## amorphous form of InGaZnO4, Zn atom (bonded to 4 O; 3.26 Å from the defect) at interstitial H (charge -1; as H on metal; nearest metals Ga at 1.6 Å, Ga at 2.1 Å, Zn at 3.3 Å, In at 3.3 Å and Ga at 3.3 Å)
r²SCAN results
remark: not checked against measurements; a learned potential made the glass; usually not the lowest form at this charge; without the cell's charged background, about 0.2 eV higher per unit of positive charge; with the core hole its sign may differ
initial-state Zn 1s binding-energy shift (relative to its element's mean in the defect-free film): -0.29 eV
initial-state Zn 1s binding-energy shift (relative to the same atom without the defect): -0.04 eV

## YMgCu4 [F-43m], averaged over orientations, single crystal with fully diffuse surfaces
r2SCAN + a Boltzmann size-effect model results
remark: not checked against measurements; its bulk resistivity comes from a calculation that missed its lab check
square-wire resistivity at 295 K (5 nm wide): 40.1 μΩ cm
square-wire resistivity at 295 K (10 nm wide): 26.4 μΩ cm
square-wire resistivity at 295 K (20 nm wide): 19.6 μΩ cm
square-wire resistivity at 295 K (50 nm wide): 15.6 μΩ cm

## reaction RhCl3* → RhCl2* + Cl* on Si-terminated MnP-type RhSi(011) (axes b < a < c) precovered with 3.8 N(CH3)2 per nm², in-plane cell area 1.58 nm²
r2SCAN+rVV10//rev-vdW-DF2 results
remark: the same calculation in rev-vdW-DF2 missed its lab check on clean surfaces' barriers; the layer rearranges into a higher form than its reference, and a lower one may exist; an adsorbed state may be short-lived; it may split as it lands
activation barrier from the adsorbed reactant: 0.25 eV

## reaction Ru(cymene)(chd)* → Ru(cymene)* + chd* on Ru(0001) precovered with 5.0 H per nm², 1.59 nm² cell, chd: 1,3-cyclohexadiene, cymene: p-cymene
rev-vdW-DF2 results
remark: this method missed its lab check on clean surfaces' barriers; the search may have missed a lower arrangement of the layer; the path may rise further; only an estimate, as no saddle converged
activation barrier from the adsorbed reactant: 1.16 eV

## reaction AlH2(PH3)(g) + e⁻ → AlH2⁺(g) + PH3(g) + 2e⁻
B2GP-PLYP-D3(BJ)//ωB97X-D3(BJ) results
remark: not checked against measurements
thermochemical threshold energy at 0 K: 7.63 eV

## clean Mo(110) surface, reaction Mo(PhEt)2 → Mo(PhEt)* + PhEt* (Mo(PhEt)2 = bis(ethylbenzene)molybdenum) at a full inhibitor layer of butylphosphonic acid (bound by BuPO3H2 → PC4H10O3* + ½ H2; 5.9 per nm²), less one molecule per cell,, A = 1.54 nm², P = 10 Pa
transition-state theory on optB88-vdW//r2SCAN+rVV10 results
remark: not checked against measurements; a structure isn't fully relaxed; a surface atom is drawn up, over an unknown barrier; from a constrained structure, not a true saddle; its electronic state is in doubt; the inhibitors move aside, over an unknown barrier; the reference layer relaxed to a lower form; with estimated vibrations
log10 of the rate constant of the reaction from the adsorbed state in s⁻¹ (250 °C): -68.1

## Ge(100)-(2×1), with one H on each dimer atom, loss peak (mostly the Ge-H stretch of GeH bonded to three Ge) in the infrared difference spectrum (after less before, reacting groups only, field normal to the surface, 20 cm-1 line width) of the step Ge-H* + Hf(NEtMe)4 → Ge-Hf(NEtMe)3* + HNEtMe, 1.3 nm² cell
r2SCAN+rVV10 results
remark: not checked against measurements; this method's intensities are noisy on Si and Ge, and weak ones by twofold or more; the product may have lower forms
infrared intensity lost (per cell, as that of one line of the same height): 120 km/mol

## NiAl (nickel monoaluminide) [Pm-3m], isolated 3.04 nm thick (110) slab, thickness: 15 atomic layers, adsorbate: N (ordered, top side only), coverage: 8.6 atoms/nm²
RPBE on rescaled r2SCAN geometries results
density of states at the Fermi level (per atom of the conductor): 0.443 states/(eV atom)

## a-SiO2 with an OH site density of 4.1 sites/nm², Mo(CO)6 adsorbed on a full inhibitor layer of butylphosphonic acid (bound by BuPO3H2 + OH* → PC4H10O3* + H2O; 3.4 per nm²), less one molecule per cell,, A = 1.45 nm² per cell
rev-vdW-DF2//r2SCAN+rVV10 results
remark: not checked against measurements; one patch of a glass that a learned potential made; the slab has a lower form
molecular adsorption energy (negative if bound): -0.77 eV

## O vacancy near the interface of HfO2/SiO2 on the Si(110) substrate, 2.9 Å into the amorphous HfO2 from interface 2, the first interface of SiO2 with HfO2, at a site bonded to 4 Hf, Fermi level at the VBM of Si, against O2 molecules
HSE06 results
remark: one site in one model; a nearby site is lower; a lower state of another sort isn't counted; not checked against measurements
formation energy (charge +1): 5.14 eV
formation energy (charge 0): 6.33 eV

## CO2(a) → CO(a) + O(a) on the Rh(211) surface with a preadsorbed oxygen density of 15.0 atoms/nm², in-plane cell area 1.07 nm²
r2SCAN+rVV10//rev-vdW-DF2 results
remark: the same calculation in rev-vdW-DF2 missed its lab check on clean surfaces' barriers; the surface itself rearranges; the barrier may be too high, as the path starts above the reactants' lowest state; the layer rearranges into a higher form than its reference, and a lower one may exist; the search may have missed a lower arrangement of the layer; the slab's lower magnetic state isn't used
activation barrier from the adsorbed reactant: 2.32 eV

## Al(C2H5)2(acac) adsorbed on Al/Rh-terminated RhAl(110), acac: acetylacetonate
rev-vdW-DF2 results
C-H bond length within the adsorbate: 1.15 Å
longest Al-O bond length within the adsorbate: 1.87 Å
longest C-O bond length within the adsorbate: 1.46 Å

## amorphous Al2O3 with 7.2 OH per nm², reaction O-H* + MoO2Cl2 → O-MoO2Cl* + HCl at a full inhibitor layer of hexamethyldisilazane (bound by SiMe3(NHSiMe3) + H* → SiC3H9* + SiC3H11N; 2.7 per nm²), 1.11 nm² cell
ωB97M-V//r2SCAN+rVV10 results
remark: not checked against measurements; from a constrained structure, not a true saddle; one patch of a glass that a learned potential made; the products lie above the transition state; the slab has a lower form
transition-state energy (relative to the separated reactants): 0.02 eV

## reaction Ti(CH3CH(CH3)O)4(g) + 27/11 Al(CH3)3(g) → TiAl(s) + 16/11 Al(CH3CH(CH3)O)(CH3)2(g) + 28/11 CH3CHCH2(g) + 7/11 CH3CCH(g) + 28/11 CO(g) + 147/22 H2(g)
RPBE//rev-vdW-DF2 results
remark: this method missed its lab check, putting depositions too far uphill
electronic reaction energy: 9.87 eV
reaction free energy with each gas at 1 bar (200 °C): 1.82 eV
reaction free energy with each gas at 1 bar (300 °C): 0.46 eV
reaction free energy with each gas at 1 bar (400 °C): -0.91 eV

## Pt (platinum) [Fm-3m], isolated 1.81 nm thick (111) slab, thickness 8 ML, temperature 300 K, current direction [1-21]
r2SCAN on rescaled PBEsol geometries results
remark: not checked against measurements
ballistic conductance per width: 40.5 G₀/nm
ballistic conductance per cross-sectional area: 1.72 ×10¹⁵ S/m²
ratio to the bulk's ballistic conductance per area: 0.837
ratio to the bulk's conductivity (at the same constant relaxation time): 0.720

## gaseous AlMe2(tBu), name: (tert-butyl)dimethylaluminium
binary-encounter-Bethe (BEB) theory on Hartree-Fock orbitals with an ωB97M-V threshold results
remark: not checked against measurements
electron-impact ionization rate coefficient (Maxwellian electrons, kT = 2 eV): 5.2e-16 m³/s
electron-impact ionization rate coefficient (Maxwellian electrons, kT = 3 eV): 4e-15 m³/s
electron-impact ionization rate coefficient (Maxwellian electrons, kT = 5 eV): 2.6e-14 m³/s
electron-impact ionization rate coefficient (Maxwellian electrons, kT = 10 eV): 1.4e-13 m³/s

## gas-phase dissociation Co(iPr-amd) → Co + iPr-amd, iPr-amd: N,N'-diisopropylacetamidinato
PBE0-D3(BJ)//ωB97X-D3(BJ) results
remark: not checked against measurements
bond dissociation energy at 0 K: 2.99 eV

## MoP (molybdenum phosphide) [P-6m2], WC-type, uniaxial tension along [10-10], other stress components relaxed
r²SCAN results
transverse strain (perpendicular to the load and to [-12-10], at 1% tensile strain): -0.2 %
transverse strain (perpendicular to the load and to [-12-10], at 2.5% tensile strain): -0.6 %
transverse strain (perpendicular to the load and to [-12-10], at 5% tensile strain): -1.2 %
transverse strain (perpendicular to the load and to [-12-10], at 7.5% tensile strain): -1.8 %
transverse strain (perpendicular to the load and to [-12-10], at 10% tensile strain): -2.4 %
transverse strain (perpendicular to the load and to [-12-10], at 12.5% tensile strain): -3.0 %

## an adlayer of CH3CH(CH3)O on Si-terminated C49-TiSi2(021) (axes a < c < b), 1.36 nm² cell
optB88-vdW//rev-vdW-DF2 results
remark: not checked against measurements
mean formation energy per adsorbate (0.7 per nm², against CH4(g), H2O(g) and H2(g)): 0.32 eV
mean formation energy per adsorbate (1.5 per nm², against CH4(g), H2O(g) and H2(g)): 0.35 eV
mean formation energy per adsorbate (2.2 per nm², against CH4(g), H2O(g) and H2(g)): 0.40 eV
mean formation energy per adsorbate (2.9 per nm², against CH4(g), H2O(g) and H2(g)): 0.50 eV
mean formation energy per adsorbate (3.7 per nm², against CH4(g), H2O(g) and H2(g)): 0.57 eV
mean formation energy per adsorbate (4.4 per nm², against CH4(g), H2O(g) and H2(g)): 0.71 eV

## gas-phase dissociative electron attachment e⁻ + GeMeBr3 → GeMeBr2⁻ + Br
B2GP-PLYP-D3(BJ)//ωB97X-D3(BJ) results
remark: not checked against measurements
thermochemical threshold energy at 0 K: 0.42 eV

## Mo(NH2)I adsorbed on Mo/N-terminated β-Mo2N(001)
rev-vdW-DF2 results
remark: the program warned about an electronic state
shortest bond from adsorbate Mo to surface Mo: 2.27 Å
shortest bond from adsorbate I to surface Mo: 2.85 Å
shortest bond from adsorbate N to surface Mo: 2.16 Å
Mo-I bond length within the adsorbate: 2.77 Å
Mo-N bond length within the adsorbate: 2.09 Å
N-H bond length within the adsorbate: 1.03 Å

## SiCl3I adsorbed on Si-terminated HfSi(210) (axes b < c < a)
rev-vdW-DF2 results
remark: an adsorbate has partly split
shortest bond from adsorbate Si to surface Si: 2.47 Å
shortest bond from adsorbate Cl to surface Hf: 2.52 Å
shortest bond from adsorbate I to surface Hf: 2.83 Å
longest Cl-Si bond length within the adsorbate: 2.38 Å
Si-I bond length within the adsorbate: 2.96 Å

## amorphous In-Ga-O with In:Ga = 3:1, O atom (bonded to 2 In and 2 Ga; to 1 In and 2 Ga without the defect; 2.88 Å from the defect) at interstitial H (charge -1; as a hydroxyl; nearest metals In at 2.6 Å, Ga at 2.6 Å, In at 2.8 Å, In at 2.8 Å and In at 3.1 Å)
r²SCAN results
remark: not checked against measurements; a learned potential made the glass; it may ionize in a larger cell; metals trap two of the electrons, and in HSE06 such forms are almost never as stable as charge +1; includes a lasting rearrangement of the glass; without the cell's charged background, about 0.2 eV higher per unit of positive charge; with the core hole its sign may differ
initial-state O 1s binding-energy shift (relative to its element's mean in the defect-free film): -0.26 eV
initial-state O 1s binding-energy shift (relative to the same atom without the defect): 0.39 eV

## the gas-phase reaction GaMe2(OiPr) → GaMe(OiPr) + Me
a collision-limit estimate on r2SCAN-D4//PBE0-D3(BJ) results
remark: not checked against measurements
log10 of an upper bound on the high-pressure rate constant in s⁻¹ (200 °C): -13.5
log10 of an upper bound on the high-pressure rate constant in s⁻¹ (300 °C): -8.0
log10 of an upper bound on the high-pressure rate constant in s⁻¹ (400 °C): -4.1

## gas-phase ion-pair formation e⁻ + LaMe2 → LaMe⁺ + CH3⁻ + e⁻
CCSD(T)//ωB97X-D3(BJ) results
remark: not checked against measurements
thermochemical threshold energy at 0 K: 7.90 eV

## the gas-phase reaction Ge(NMe2)4 + HF → GeF(NMe2)3 + HNMe2
ωB97M(2)//PBE0-D3(BJ) results
remark: not checked against measurements; the reactants first form a complex; the barrier from the reactants' complex may be much higher
activation enthalpy at 298 K (one step, from separated reactants): -1.4 kJ/mol

## amorphous HfO2 with 6.7 OH per nm², reaction O-H* + MoCl5 → O-MoCl4* + HCl at a full inhibitor layer of (dimethylamino)trimethylsilane (bound by SiMe3(NMe2) + H* → SiC3H9* + C2H7N; 2.5 per nm²), 1.19 nm² cell, gas at 10 Pa
transition-state theory on HSE06-D3(BJ)//r2SCAN+rVV10 results
remark: not checked against measurements; from a constrained structure, not a true saddle; one patch of a glass that a learned potential made; with estimated vibrations
Arrhenius activation energy of the reaction from the adsorbed state (400 °C): 0.41 eV
log10 of the rate constant of the reaction from the adsorbed state in s⁻¹ (400 °C): 7.7
log10 of the reaction probability per collision (400 °C): -2.9

## bare Si(100), with buckled dimers (p(2×2)), C atom (bonded to 2 H, N and C; one of 2 alike) of intact adsorbed SiH3(NEt2), coverage 0.85 per nm²
r2SCAN ΔSCF on r2SCAN+rVV10 geometries results
remark: its lab check passed, but had no case like this; at best metastable, as a reacted form is lower
core-level C 1s binding energy (from the vacuum level of the adsorbate-free surface, calibrated to one measured line): 290.97 eV

## amorphous In-Ga-O with In:Ga = 1:1, In atom (bonded to 5 O; 2.69 Å from the defect) at interstitial H (charge -1; as a hydroxyl; nearest metals Ga at 2.4 Å, Ga at 2.5 Å, In at 2.7 Å, In at 2.7 Å and Ga at 2.7 Å)
LAK on r2SCAN geometries results
remark: such values missed their lab check, which had only other elements; a learned potential made the glass; metals trap two of the electrons, and in HSE06 such forms are almost never as stable as charge +1; includes a lasting rearrangement of the glass
quadrupole coupling C_Q of ¹¹⁵In: 244 MHz

## beta-silicon nitride, arsenic dopant on a nitrogen site, N sublattice position coordinated by 3 Si atoms, mean separation 1.74 Å, total spin magnetization 1 μB (charge state -1), 0 μB (charge state -2), metastable state of the -2 defect
HSE06 results
remark: one charge is never the lowest (negative U)
transition level above valence band (-1/-2): 5.07 eV
transition level below conduction band (-1/-2): 0.70 eV

## amorphous In-Ga-Zn oxide (In:Ga:Zn = 2:1:1), O atom (bonded to 3 In and 1 Ga; 3.65 Å from the defect) at an O vacancy holding one H (charge +1; as H on metal; the missing O was bonded to 2 In and 1 Ga; nearest metals In at 2.1 Å, In at 2.1 Å, Ga at 2.8 Å, Zn at 3.7 Å and Ga at 3.9 Å)
r²SCAN results
remark: such values missed their lab check; a learned potential made the glass; includes a lasting rearrangement of the glass
quadrupole coupling C_Q of ¹⁷O: 3.35 MHz
field-gradient asymmetry η: 0.30

## [VOCl2(OH)(H2O)]⁻(aq), distorted trigonal bipyramidal, doublet
ωB97M-V/SMD//B3LYP-D4 with no outer waters results
HOMO energy: -9.272 eV
LUMO energy (may be a diffuse state): 0.670 eV
continuum solvation energy: -263.7 kJ/mol
dipole moment (about the center of mass): 7.72 D